Computed values

amorphous SiO2, reaction Si-O + NH3 → Si-NH2 + H-O of one molecule with one Si-O bond, at one 1.65 Å bond picked for a low transition state and for a low product, with the attacked Si bonded to 4 O, and the leaving O to 2 Si at an angle of 157° to the bond by r2SCAN+rVV10 (remark: a learned potential made the glass) -> zero-point contribution to the precursor-state energy (referenced to the gas-phase molecule and pristine glass) 0.17 eV, transition-state ΔZPE with respect to the free molecule and the bare glass 0.10 eV, ZPE-corrected minus uncorrected reaction energy (both measured from the free gas and the empty glass) 0.10 eV